Relaxed structures from a DFT study of the reaction O-Ti(NMe2)3* + H2O → O-Ti(NMe2)2(OH)* + HNMe2 (co-reactant's ligand exchange; following O-H* + Ti(NMe2)4 → O-Ti(NMe2)3* + HNMe2; the grafted Ti is bonded to two O of the surface) on hydroxylated monoclinic ZrO2(-111), with 4.5 bridging OH per nm²

They can include metastable forms, forms that only their symmetry keeps from distorting, and reference structures, such as a clean host or a free molecule. Many lattices were held, and may come from another functional. Learned potentials proposed many of the starting structures, and made any amorphous part.

A slab (6 C, 31 H, 3 N, 79 O, 1 Ti and 36 Zr atoms), relaxed in r2SCAN+rVV10 with the first 45 atoms held:
156
Lattice="11.9703 0 0 -4.9808 11.1149 0 0 0 27.5" pbc="T T F"
H 0.136 2.003 6.001
H 6.455 5.707 6.001
H 0.808 9.414 6
H 7.439 2.71 6.131
H 1.79 6.416 6.131
H -3.862 10.115 6.135
O -0.314 2.757 6.399
O 6.005 6.461 6.4
O 0.357 10.167 6.4
O 7.946 3.331 6.665
O 2.297 7.037 6.664
O -3.355 10.739 6.665
O 10.665 0.424 7.316
O 5.014 4.129 7.315
O -0.636 7.834 7.316
O 4.15 0.677 7.63
O 8.146 0.699 7.563
Zr 9.684 2.355 7.648
O -1.501 4.382 7.631
O 2.496 4.404 7.561
Zr 4.033 6.059 7.648
O -3.154 8.109 7.562
O 4.819 8.087 7.63
Zr -1.617 9.764 7.648
Zr 3.741 2.632 8.046
Zr -1.91 6.337 8.046
Zr 4.411 10.042 8.046
Zr 6.226 0.108 8.101
Zr 0.575 3.813 8.1
Zr 6.894 7.518 8.101
O 1.75 2.014 8.175
O 8.07 5.719 8.178
O 2.42 9.424 8.178
Zr 0.501 0.4 8.405
Zr 6.821 4.106 8.405
Zr 1.17 7.811 8.405
O 5.89 2.14 8.743
O 0.24 5.845 8.743
O 6.559 9.55 8.743
O -0.659 2.231 9.026
O 5.661 5.936 9.027
O 0.01 9.641 9.027
O 8.57 3.07 9.241
O 2.919 6.775 9.241
O -2.731 10.48 9.24
O 3.791 3.006 9.978
O -1.864 6.695 9.994
O 4.47 10.42 9.998
O 6.689 0.179 10.32
O 1.018 3.902 10.307
O 7.352 7.599 10.34
O 0.244 0.315 10.547
O 6.57 4.019 10.543
O 0.915 7.723 10.547
Zr 5.564 2.022 10.836
Zr -0.094 5.733 10.843
Zr 6.214 9.456 10.886
O 4.254 0.467 11.044
O 4.915 7.872 11.045
O -1.407 4.167 11.079
Zr -0.276 2.332 11.173
Zr 6.042 6.037 11.162
Zr 0.395 9.744 11.164
Zr 8.616 3.531 11.283
Zr 2.966 7.251 11.268
Zr -2.68 10.967 11.252
O 9.743 1.727 11.432
O 4.083 5.441 11.389
O -1.575 9.138 11.388
Zr 8.458 0.137 11.61
Zr 2.768 3.876 11.562
Zr -2.879 7.57 11.593
O 1.789 1.882 11.865
O 8.105 5.542 11.922
O 2.462 9.278 11.903
O 7.296 1.978 12.093
O 1.634 5.69 12.12
O -3.993 9.418 12.132
O 4.558 2.969 12.392
O -1.089 6.639 12.434
O 5.235 10.309 12.488
O -0.229 2.765 13.202
O 6.088 6.483 13.194
O 0.409 10.114 13.188
O 3.283 7.305 13.414
O -2.321 11.09 13.398
O 8.921 3.597 13.534
O 8.143 0.059 13.722
O 2.449 3.749 13.663
O -3.234 7.453 13.688
Zr 1.52 1.781 14.016
Zr 2.154 9.168 14.025
Zr 7.814 5.462 14.052
O 0.257 0.185 14.344
Zr 7.645 2 14.344
Zr 4.564 3.248 14.337
Zr -3.542 9.499 14.317
Zr 2.137 5.751 14.369
Zr -1.062 6.977 14.37
O 5.666 1.418 14.467
O 6.586 3.841 14.513
O 0.957 7.564 14.455
Zr 5.261 10.685 14.548
Zr -1.262 3.636 14.806
O 0.151 5.19 14.754
O 4.198 5.23 14.783
Zr 4.98 7.251 14.766
O -1.486 8.918 14.776
Zr -0.702 10.954 14.776
O 6.508 8.895 14.865
O 3.979 9.118 15.016
O 9.799 1.646 15.068
O -2.345 5.485 15.089
O 3.293 1.815 15.185
O 0.488 2.632 15.716
O 1.102 10.116 15.749
O 6.7 6.322 15.777
O -2.578 10.559 16.03
O 3.14 6.882 16.146
H 1.615 10.857 16.124
H 1 3.323 16.169
H 7.206 6.999 16.242
H 1.993 0.23 16.41
O 7.595 1.515 16.39
H 2.717 7.675 16.497
O 2.24 4.577 16.718
H 2.932 3.909 16.799
H 2.701 5.46 16.837
H 7.997 4.212 16.864
N 5.21 10.838 16.947
H 0.027 0.817 17.006
Ti 9.214 1.538 17.079
N 9.988 3.47 17.109
H 7.203 10.185 17.254
H 3.53 9.655 17.427
C 8.862 4.331 17.52
H 9.152 5.388 17.494
H 5.08 8.794 17.492
C 6.562 11.05 17.472
C 4.583 9.757 17.699
H -0.396 4.679 17.852
H -0.127 2.94 18.006
C -0.891 3.718 18.06
H 8.545 4.075 18.541
H 11.539 0.064 18.564
H 6.712 1.282 18.592
H 4.646 9.94 18.78
N 8.776 1.413 18.966
H -1.275 3.759 19.087
C 7.41 1.241 19.429
H 10.715 1.547 19.79
H 7.283 0.275 19.945
C 9.679 1.394 20.097
H 7.137 2.027 20.152
H 9.626 0.437 20.643
H 9.426 2.185 20.822

A slab (6 C, 31 H, 3 N, 79 O, 1 Ti and 36 Zr atoms), relaxed in r2SCAN+rVV10 with the first 45 atoms held:
156
Lattice="11.9703 0 0 -4.9808 11.1149 0 0 0 27.5" pbc="T T F"
H 0.136 2.003 6.001
H 6.455 5.707 6.001
H 0.808 9.414 6
H 7.439 2.71 6.131
H 1.79 6.416 6.131
H -3.862 10.115 6.135
O -0.314 2.757 6.399
O 6.005 6.461 6.4
O 0.357 10.167 6.4
O 7.946 3.331 6.665
O 2.297 7.037 6.664
O -3.355 10.739 6.665
O 10.665 0.424 7.316
O 5.014 4.129 7.315
O -0.636 7.834 7.316
O 4.15 0.677 7.63
O 8.146 0.699 7.563
Zr 9.684 2.355 7.648
O -1.501 4.382 7.631
O 2.496 4.404 7.561
Zr 4.033 6.059 7.648
O -3.154 8.109 7.562
O 4.819 8.087 7.63
Zr -1.617 9.764 7.648
Zr 3.741 2.632 8.046
Zr -1.91 6.337 8.046
Zr 4.411 10.042 8.046
Zr 6.226 0.108 8.101
Zr 0.575 3.813 8.1
Zr 6.894 7.518 8.101
O 1.75 2.014 8.175
O 8.07 5.719 8.178
O 2.42 9.424 8.178
Zr 0.501 0.4 8.405
Zr 6.821 4.106 8.405
Zr 1.17 7.811 8.405
O 5.89 2.14 8.743
O 0.24 5.845 8.743
O 6.559 9.55 8.743
O -0.659 2.231 9.026
O 5.661 5.936 9.027
O 0.01 9.641 9.027
O 8.57 3.07 9.241
O 2.919 6.775 9.241
O -2.731 10.48 9.24
O 3.793 3.017 9.983
O -1.857 6.701 9.993
O 4.473 10.433 9.996
O 6.686 0.187 10.32
O 1.029 3.904 10.315
O 7.355 7.6 10.333
O 0.242 0.315 10.548
O 6.569 4.021 10.546
O 0.916 7.725 10.548
Zr -0.085 5.733 10.841
Zr 5.55 2.035 10.857
Zr 6.214 9.457 10.888
O 4.244 0.465 11.031
O 4.915 7.876 11.014
O -1.404 4.167 11.057
Zr -0.271 2.34 11.168
Zr 6.041 6.04 11.163
Zr 0.395 9.753 11.158
Zr 8.622 3.533 11.276
Zr 2.972 7.263 11.254
Zr -2.683 10.958 11.25
O 9.753 1.729 11.439
O 4.089 5.446 11.401
O -1.571 9.131 11.392
Zr 8.459 0.14 11.604
Zr 2.793 3.865 11.59
Zr -2.877 7.57 11.586
O 1.788 1.876 11.863
O 8.109 5.548 11.905
O 2.459 9.297 11.889
O 7.306 1.978 12.088
O 1.647 5.693 12.117
O -4.002 9.407 12.128
O 4.539 2.935 12.431
O -1.098 6.605 12.442
O 5.221 10.295 12.498
O -0.219 2.795 13.206
O 6.105 6.54 13.187
O 0.419 10.16 13.177
O 3.306 7.354 13.375
O -2.341 11.057 13.387
O 8.965 3.612 13.515
O 8.151 0.079 13.737
O 2.435 3.745 13.706
O -3.227 7.454 13.689
Zr 1.525 1.758 13.995
Zr 7.827 5.468 14.017
Zr 2.159 9.188 14.009
O 0.235 0.178 14.332
Zr 7.648 2.037 14.306
O 6.586 3.865 14.312
Zr 2.143 5.801 14.312
O 0.94 7.592 14.341
Zr -3.562 9.486 14.326
Zr 4.535 3.249 14.443
Zr -1.062 6.985 14.373
O 5.686 1.424 14.527
Zr 5.245 10.689 14.562
O 4.18 5.259 14.722
Zr -1.235 3.65 14.808
Zr 4.957 7.257 14.754
O -1.483 8.914 14.78
Zr -0.71 10.954 14.762
O 0.196 5.216 14.868
O 6.495 8.889 14.9
O 3.966 9.123 15.034
O 3.266 1.74 15.145
O 9.79 1.678 15.093
O -2.339 5.476 15.086
O 0.513 2.593 15.72
O 6.641 6.221 15.798
O 1.086 10.089 15.751
O 3.031 6.824 16.044
O -2.619 10.526 16.031
H 1.583 10.826 16.141
H 1.074 3.186 16.231
H 7.149 6.842 16.334
H 1.949 0.198 16.403
O 7.57 1.811 16.421
H 2.569 7.578 16.433
H 5.649 4.378 16.65
O 5.28 3.477 16.685
H 6.061 2.883 16.759
H -0.036 0.802 17.003
H 8.171 4.395 16.963
N 5.108 10.885 16.96
Ti 9.205 1.644 17.088
N 10.103 3.514 17.155
H 7.081 10.172 17.274
H 3.398 9.737 17.427
H 4.928 8.857 17.547
C 6.467 11.059 17.484
C 9.051 4.444 17.607
H 9.413 5.48 17.585
C 4.445 9.832 17.723
H -0.165 4.601 17.822
H -0.047 2.842 18.031
C -0.732 3.69 18.071
H 11.452 0.087 18.574
H 6.684 1.407 18.605
H 8.74 4.198 18.631
H 4.487 10.04 18.8
N 8.753 1.524 18.974
H -1.083 3.797 19.105
C 7.385 1.377 19.439
H 10.692 1.61 19.807
H 7.247 0.421 19.971
C 9.651 1.486 20.109
H 7.118 2.178 20.147
H 9.57 0.535 20.661
H 9.416 2.288 20.828

A slab (4 C, 24 H, 2 N, 79 O, 1 Ti and 36 Zr atoms), relaxed in r2SCAN+rVV10 with the first 45 atoms held:
146
Lattice="11.9703 0 0 -4.9808 11.1149 0 0 0 27.5" pbc="T T F"
H 0.136 2.003 6.001
H 6.455 5.707 6.001
H 0.808 9.414 6
H 7.439 2.71 6.131
H 1.79 6.416 6.131
H -3.862 10.115 6.135
O -0.314 2.757 6.399
O 6.005 6.461 6.4
O 0.357 10.167 6.4
O 7.946 3.331 6.665
O 2.297 7.037 6.664
O -3.355 10.739 6.665
O 10.665 0.424 7.316
O 5.014 4.129 7.315
O -0.636 7.834 7.316
O 4.15 0.677 7.63
O 8.146 0.699 7.563
Zr 9.684 2.355 7.648
O -1.501 4.382 7.631
O 2.496 4.404 7.561
Zr 4.033 6.059 7.648
O -3.154 8.109 7.562
O 4.819 8.087 7.63
Zr -1.617 9.764 7.648
Zr 3.741 2.632 8.046
Zr -1.91 6.337 8.046
Zr 4.411 10.042 8.046
Zr 6.226 0.108 8.101
Zr 0.575 3.813 8.1
Zr 6.894 7.518 8.101
O 1.75 2.014 8.175
O 8.07 5.719 8.178
O 2.42 9.424 8.178
Zr 0.501 0.4 8.405
Zr 6.821 4.106 8.405
Zr 1.17 7.811 8.405
O 5.89 2.14 8.743
O 0.24 5.845 8.743
O 6.559 9.55 8.743
O -0.659 2.231 9.026
O 5.661 5.936 9.027
O 0.01 9.641 9.027
O 8.57 3.07 9.241
O 2.919 6.775 9.241
O -2.731 10.48 9.24
O 3.794 3.007 9.981
O -1.863 6.696 9.996
O 4.471 10.427 9.996
O 6.688 0.187 10.32
O 1.02 3.902 10.309
O 7.354 7.596 10.338
O 0.242 0.313 10.548
O 6.571 4.02 10.544
O 0.912 7.724 10.546
Zr 5.562 2.024 10.84
Zr -0.094 5.735 10.843
Zr 6.214 9.454 10.887
O 4.249 0.467 11.041
O 4.917 7.873 11.03
O -1.407 4.166 11.07
Zr -0.274 2.331 11.163
Zr 6.041 6.039 11.167
Zr 0.394 9.747 11.163
Zr 8.615 3.538 11.284
Zr 2.968 7.261 11.257
Zr -2.681 10.956 11.254
O 9.745 1.733 11.44
O 4.082 5.443 11.39
O -1.572 9.128 11.391
Zr 8.458 0.142 11.609
Zr 2.773 3.874 11.567
Zr -2.882 7.563 11.597
O 1.793 1.875 11.859
O 8.097 5.546 11.928
O 2.458 9.287 11.893
O 7.296 1.986 12.103
O 1.64 5.696 12.108
O -3.998 9.405 12.132
O 4.566 2.974 12.405
O -1.103 6.605 12.449
O 5.225 10.308 12.485
O -0.211 2.783 13.194
O 6.086 6.488 13.202
O 0.412 10.142 13.18
O 3.313 7.328 13.387
O -2.333 11.067 13.394
O 8.914 3.62 13.53
O 8.142 0.061 13.723
O 2.446 3.747 13.669
O -3.233 7.444 13.698
Zr 1.533 1.76 14.005
Zr 2.158 9.181 14.018
Zr 7.817 5.478 14.071
O 0.247 0.174 14.335
Zr 7.641 2.009 14.344
Zr 2.148 5.792 14.326
Zr -3.566 9.483 14.337
Zr 4.55 3.239 14.359
Zr -1.066 6.984 14.384
O 0.941 7.584 14.357
O 5.673 1.419 14.484
Zr 5.25 10.673 14.548
O 6.59 3.842 14.578
Zr -1.232 3.651 14.767
O 0.194 5.207 14.827
O 4.176 5.212 14.802
Zr 4.964 7.255 14.776
O -1.485 8.915 14.78
O 6.477 8.878 14.822
Zr -0.706 10.946 14.77
O 9.808 1.655 15.034
O 3.96 9.123 15.046
O -2.337 5.479 15.121
O 3.29 1.779 15.156
O 0.509 2.595 15.706
O 1.091 10.101 15.744
O 6.652 6.298 15.797
O -2.608 10.544 16.027
O 3.029 6.828 16.054
H 1.605 10.834 16.13
H 0.99 3.146 16.33
H 6.359 5.503 16.261
H 1.949 0.204 16.413
O 7.61 1.487 16.406
H 2.569 7.588 16.431
O 10.094 3.405 16.845
Ti 9.242 1.606 17.02
N 5.167 10.88 16.957
H -0.014 0.855 17.051
H 9.736 4.166 17.312
H 3.454 9.734 17.42
H 7.141 10.233 17.392
C 6.496 11.111 17.536
H 4.99 8.875 17.619
C 4.491 9.849 17.741
H 11.412 0.187 18.618
H 4.505 10.103 18.811
H 7.047 1.073 18.902
N 9.018 1.797 18.924
H -1.057 2.619 19.3
C 7.792 1.441 19.611
C 10.004 2.329 19.836
H 7.364 2.309 20.139
H 7.967 0.658 20.365
H 9.623 3.219 20.364
H 10.285 1.595 20.609

A slab (4 C, 24 H, 2 N, 79 O, 1 Ti and 36 Zr atoms), relaxed in r2SCAN+rVV10 with the first 45 atoms held:
146
Lattice="11.9703 0 0 -4.9808 11.1149 0 0 0 27.5" pbc="T T F"
H 0.136 2.003 6.001
H 6.455 5.707 6.001
H 0.808 9.414 6
H 7.439 2.71 6.131
H 1.79 6.416 6.131
H -3.862 10.115 6.135
O -0.314 2.757 6.399
O 6.005 6.461 6.4
O 0.357 10.167 6.4
O 7.946 3.331 6.665
O 2.297 7.037 6.664
O -3.355 10.739 6.665
O 10.665 0.424 7.316
O 5.014 4.129 7.315
O -0.636 7.834 7.316
O 4.15 0.677 7.63
O 8.146 0.699 7.563
Zr 9.684 2.355 7.648
O -1.501 4.382 7.631
O 2.496 4.404 7.561
Zr 4.033 6.059 7.648
O -3.154 8.109 7.562
O 4.819 8.087 7.63
Zr -1.617 9.764 7.648
Zr 3.741 2.632 8.046
Zr -1.91 6.337 8.046
Zr 4.411 10.042 8.046
Zr 6.226 0.108 8.101
Zr 0.575 3.813 8.1
Zr 6.894 7.518 8.101
O 1.75 2.014 8.175
O 8.07 5.719 8.178
O 2.42 9.424 8.178
Zr 0.501 0.4 8.405
Zr 6.821 4.106 8.405
Zr 1.17 7.811 8.405
O 5.89 2.14 8.743
O 0.24 5.845 8.743
O 6.559 9.55 8.743
O -0.659 2.231 9.026
O 5.661 5.936 9.027
O 0.01 9.641 9.027
O 8.57 3.07 9.241
O 2.919 6.775 9.241
O -2.731 10.48 9.24
O 3.795 3.009 9.98
O -1.863 6.698 9.995
O 4.471 10.427 9.997
O 6.69 0.188 10.321
O 1.019 3.902 10.307
O 7.354 7.596 10.34
O 0.242 0.314 10.547
O 6.57 4.02 10.545
O 0.911 7.725 10.546
Zr 5.562 2.025 10.841
Zr -0.095 5.735 10.841
Zr 6.214 9.455 10.887
O 4.25 0.467 11.035
O 4.918 7.872 11.03
O -1.408 4.165 11.066
Zr -0.274 2.332 11.164
Zr 6.04 6.038 11.17
Zr 0.394 9.748 11.163
Zr 8.616 3.537 11.285
Zr 2.969 7.262 11.257
Zr -2.68 10.959 11.252
O 9.747 1.731 11.442
O 4.083 5.442 11.391
O -1.572 9.129 11.395
Zr 8.459 0.14 11.611
Zr 2.773 3.874 11.566
Zr -2.882 7.563 11.596
O 1.792 1.877 11.857
O 8.097 5.545 11.929
O 2.459 9.289 11.892
O 7.299 1.984 12.103
O 1.639 5.697 12.105
O -3.997 9.409 12.13
O 4.557 2.963 12.407
O -1.107 6.602 12.447
O 5.227 10.3 12.491
O -0.207 2.792 13.193
O 6.078 6.486 13.208
O 0.416 10.149 13.181
O 3.307 7.331 13.382
O -2.323 11.075 13.391
O 8.932 3.618 13.532
O 8.144 0.061 13.727
O 2.444 3.751 13.669
O -3.232 7.452 13.697
Zr 1.537 1.769 14.004
Zr 2.163 9.181 14.016
Zr 7.813 5.467 14.071
O 0.249 0.183 14.315
Zr 7.643 2.01 14.341
Zr 2.14 5.796 14.316
O 0.935 7.589 14.347
Zr -3.556 9.497 14.324
Zr 4.553 3.248 14.361
Zr -1.071 6.988 14.38
O 5.676 1.423 14.494
O 6.584 3.845 14.505
Zr 5.26 10.675 14.555
Zr -1.232 3.654 14.768
O 0.186 5.213 14.824
O 4.172 5.225 14.783
Zr 4.957 7.235 14.787
O -1.485 8.92 14.787
Zr -0.701 10.953 14.77
O 6.505 8.897 14.885
O 9.814 1.652 15.036
O 3.976 9.11 15.036
O -2.347 5.491 15.132
O 3.292 1.784 15.157
O 0.509 2.596 15.706
O 1.097 10.1 15.744
O 6.694 6.32 15.789
O 3.014 6.827 16.047
O -2.613 10.552 16.025
H 1.609 10.835 16.129
H 7.191 7.01 16.244
H 0.99 3.141 16.335
H 1.946 0.215 16.409
O 7.612 1.496 16.403
H 2.552 7.585 16.428
O 10.094 3.411 16.846
Ti 9.241 1.612 17.022
N 5.16 10.882 16.962
H -0.022 0.859 17.066
H 9.707 4.17 17.293
H 3.444 9.737 17.414
H 7.137 10.237 17.392
C 6.488 11.111 17.544
H 4.976 8.875 17.618
C 4.48 9.851 17.74
H 11.402 0.179 18.627
H 4.49 10.102 18.811
H 7.049 1.085 18.905
N 9.022 1.799 18.926
H -1.049 2.614 19.299
C 7.795 1.45 19.614
C 10.013 2.326 19.836
H 7.372 2.32 20.141
H 7.967 0.667 20.37
H 9.635 3.217 20.366
H 10.292 1.591 20.608

A slab (4 C, 24 H, 2 N, 79 O, 1 Ti and 36 Zr atoms), relaxed in r2SCAN+rVV10 with the first 45 atoms held:
146
Lattice="11.9703 0 0 -4.9808 11.1149 0 0 0 27.5" pbc="T T F"
H 0.136 2.003 6.001
H 6.455 5.707 6.001
H 0.808 9.414 6
H 7.439 2.71 6.131
H 1.79 6.416 6.131
H -3.862 10.115 6.135
O -0.314 2.757 6.399
O 6.005 6.461 6.4
O 0.357 10.167 6.4
O 7.946 3.331 6.665
O 2.297 7.037 6.664
O -3.355 10.739 6.665
O 10.665 0.424 7.316
O 5.014 4.129 7.315
O -0.636 7.834 7.316
O 4.15 0.677 7.63
O 8.146 0.699 7.563
Zr 9.684 2.355 7.648
O -1.501 4.382 7.631
O 2.496 4.404 7.561
Zr 4.033 6.059 7.648
O -3.154 8.109 7.562
O 4.819 8.087 7.63
Zr -1.617 9.764 7.648
Zr 3.741 2.632 8.046
Zr -1.91 6.337 8.046
Zr 4.411 10.042 8.046
Zr 6.226 0.108 8.101
Zr 0.575 3.813 8.1
Zr 6.894 7.518 8.101
O 1.75 2.014 8.175
O 8.07 5.719 8.178
O 2.42 9.424 8.178
Zr 0.501 0.4 8.405
Zr 6.821 4.106 8.405
Zr 1.17 7.811 8.405
O 5.89 2.14 8.743
O 0.24 5.845 8.743
O 6.559 9.55 8.743
O -0.659 2.231 9.026
O 5.661 5.936 9.027
O 0.01 9.641 9.027
O 8.57 3.07 9.241
O 2.919 6.775 9.241
O -2.731 10.48 9.24
O 3.795 3.012 9.981
O -1.859 6.7 9.994
O 4.47 10.432 9.993
O 6.689 0.186 10.318
O 1.021 3.905 10.311
O 7.355 7.594 10.333
O 0.241 0.316 10.548
O 6.57 4.02 10.546
O 0.915 7.727 10.546
Zr 5.562 2.026 10.841
Zr -0.092 5.735 10.843
Zr 6.218 9.452 10.875
O 4.251 0.467 11.033
O 4.918 7.872 11.021
O -1.41 4.167 11.06
Zr -0.276 2.337 11.172
Zr 6.04 6.038 11.166
Zr 0.394 9.749 11.168
Zr 8.617 3.536 11.286
Zr 2.97 7.266 11.258
Zr -2.681 10.961 11.251
O 4.082 5.445 11.395
O -1.568 9.13 11.398
O 9.749 1.729 11.451
Zr 8.451 0.141 11.604
Zr 2.773 3.876 11.569
Zr -2.878 7.564 11.591
O 1.792 1.879 11.856
O 8.102 5.547 11.921
O 2.456 9.292 11.898
O 7.296 1.981 12.099
O 1.643 5.701 12.111
O -3.994 9.405 12.112
O 4.556 2.959 12.409
O -1.096 6.609 12.446
O 5.21 10.283 12.472
O -0.205 2.822 13.199
O 6.08 6.484 13.201
O 0.42 10.157 13.191
O 3.318 7.347 13.389
O -2.309 11.072 13.386
O 8.927 3.618 13.532
O 8.15 0.061 13.731
O 2.444 3.752 13.673
O -3.223 7.456 13.691
Zr 1.534 1.766 13.997
Zr 2.172 9.19 14.031
Zr 7.815 5.47 14.053
O 0.242 0.181 14.211
Zr 2.142 5.796 14.321
O 0.942 7.592 14.337
Zr -3.563 9.495 14.312
Zr 7.652 2.022 14.35
Zr 4.554 3.246 14.362
Zr -1.061 6.994 14.38
O 5.681 1.425 14.518
O 6.583 3.853 14.498
Zr 5.274 10.673 14.505
Zr -1.235 3.652 14.805
O 4.173 5.226 14.781
Zr 4.956 7.24 14.783
O -1.487 8.925 14.813
O 6.496 8.893 14.839
Zr -0.707 10.956 14.772
O 0.201 5.215 14.869
O 9.807 1.666 15.014
O -2.33 5.482 15.092
O 3.98 9.121 15.089
O 3.289 1.782 15.155
O 0.496 2.562 15.714
O 6.7 6.325 15.78
O 1.087 10.09 15.754
O -2.713 10.554 16.015
O 3.019 6.828 16.051
H 7.208 7 16.246
H 1.602 10.797 16.178
H 1.046 3.114 16.279
H 1.79 0.186 16.398
O 7.653 1.642 16.427
H 2.564 7.592 16.427
O 5.367 10.995 16.704
H 8.121 4.315 16.924
Ti 9.302 1.533 17.009
N 10.062 3.448 17.119
H 5.23 10.245 17.29
C 8.986 4.338 17.589
H 9.338 5.377 17.644
H -0.137 2.669 17.995
H -0.238 4.442 17.989
C -0.82 3.514 18.103
H 8.651 4.033 18.591
N 9.101 1.146 18.888
H 7.065 1.646 18.937
H -1.224 3.492 19.123
H 11.085 0.52 19.192
C 7.843 1.266 19.6
C 10.141 0.613 19.737
H 7.516 0.293 20
H 4.893 10.73 20.126
H 7.934 1.952 20.458
H 10.321 1.256 20.613

A slab (4 C, 24 H, 2 N, 79 O, 1 Ti and 36 Zr atoms), relaxed in r2SCAN+rVV10 with the first 45 atoms held:
146
Lattice="11.9703 0 0 -4.9808 11.1149 0 0 0 27.5" pbc="T T F"
H 0.136 2.003 6.001
H 6.455 5.707 6.001
H 0.808 9.414 6
H 7.439 2.71 6.131
H 1.79 6.416 6.131
H -3.862 10.115 6.135
O -0.314 2.757 6.399
O 6.005 6.461 6.4
O 0.357 10.167 6.4
O 7.946 3.331 6.665
O 2.297 7.037 6.664
O -3.355 10.739 6.665
O 10.665 0.424 7.316
O 5.014 4.129 7.315
O -0.636 7.834 7.316
O 4.15 0.677 7.63
O 8.146 0.699 7.563
Zr 9.684 2.355 7.648
O -1.501 4.382 7.631
O 2.496 4.404 7.561
Zr 4.033 6.059 7.648
O -3.154 8.109 7.562
O 4.819 8.087 7.63
Zr -1.617 9.764 7.648
Zr 3.741 2.632 8.046
Zr -1.91 6.337 8.046
Zr 4.411 10.042 8.046
Zr 6.226 0.108 8.101
Zr 0.575 3.813 8.1
Zr 6.894 7.518 8.101
O 1.75 2.014 8.175
O 8.07 5.719 8.178
O 2.42 9.424 8.178
Zr 0.501 0.4 8.405
Zr 6.821 4.106 8.405
Zr 1.17 7.811 8.405
O 5.89 2.14 8.743
O 0.24 5.845 8.743
O 6.559 9.55 8.743
O -0.659 2.231 9.026
O 5.661 5.936 9.027
O 0.01 9.641 9.027
O 8.57 3.07 9.241
O 2.919 6.775 9.241
O -2.731 10.48 9.24
O 3.793 3.007 9.981
O -1.863 6.695 9.996
O 4.471 10.426 9.996
O 6.688 0.187 10.32
O 1.02 3.902 10.309
O 7.355 7.596 10.338
O 0.242 0.313 10.548
O 6.57 4.02 10.544
O 0.912 7.724 10.546
Zr 5.561 2.024 10.84
Zr -0.094 5.735 10.843
Zr 6.214 9.454 10.887
O 4.249 0.467 11.042
O 4.918 7.872 11.031
O -1.407 4.166 11.072
Zr -0.274 2.331 11.163
Zr 6.041 6.038 11.168
Zr 0.394 9.747 11.163
Zr 8.615 3.538 11.285
Zr 2.969 7.26 11.257
Zr -2.682 10.955 11.255
O 9.745 1.733 11.441
O 4.082 5.442 11.391
O -1.572 9.128 11.392
Zr 8.458 0.141 11.609
Zr 2.773 3.874 11.568
Zr -2.882 7.563 11.598
O 1.792 1.874 11.86
O 8.097 5.545 11.928
O 2.458 9.286 11.893
O 7.295 1.986 12.103
O 1.64 5.696 12.108
O -3.998 9.405 12.132
O 4.566 2.973 12.406
O -1.102 6.605 12.45
O 5.224 10.307 12.485
O -0.212 2.782 13.194
O 6.085 6.487 13.202
O 0.412 10.14 13.18
O 3.312 7.327 13.387
O -2.334 11.066 13.394
O 8.913 3.619 13.53
O 8.141 0.061 13.723
O 2.445 3.746 13.669
O -3.234 7.442 13.698
Zr 1.532 1.76 14.006
Zr 2.157 9.181 14.018
Zr 7.817 5.476 14.071
O 0.247 0.173 14.338
Zr 7.641 2.009 14.345
Zr 2.148 5.792 14.326
Zr -3.567 9.483 14.338
Zr 4.549 3.238 14.36
Zr -1.067 6.983 14.385
O 0.941 7.583 14.361
O 5.672 1.418 14.484
Zr 5.249 10.673 14.548
O 6.589 3.841 14.58
Zr -1.233 3.65 14.769
O 0.193 5.206 14.829
O 4.175 5.212 14.802
Zr 4.963 7.254 14.777
O -1.486 8.914 14.78
O 6.477 8.878 14.824
Zr -0.707 10.945 14.77
O 9.807 1.654 15.034
O 3.96 9.122 15.046
O -2.338 5.478 15.122
O 3.289 1.779 15.157
O 0.507 2.594 15.708
O 1.09 10.101 15.744
O 6.653 6.298 15.797
O -2.606 10.543 16.028
O 3.032 6.828 16.054
H 1.604 10.835 16.129
H 0.991 3.146 16.329
H 6.362 5.505 16.266
H 1.951 0.204 16.413
O 7.608 1.489 16.406
H 2.574 7.59 16.43
O 10.091 3.404 16.846
H -0.013 0.846 17.05
Ti 9.239 1.605 17.022
N 5.164 10.879 16.956
H 9.733 4.166 17.31
H 3.447 9.736 17.416
H 7.137 10.223 17.385
C 6.495 11.103 17.533
H 4.981 8.873 17.616
C 4.484 9.848 17.738
H 11.413 0.176 18.615
H 4.497 10.102 18.808
H 7.028 1.099 18.898
N 9.009 1.792 18.925
H -1.054 2.582 19.306
C 7.776 1.455 19.61
C 10.002 2.306 19.839
H 7.362 2.329 20.137
H 7.938 0.67 20.364
H 9.635 3.202 20.367
H 10.268 1.568 20.613
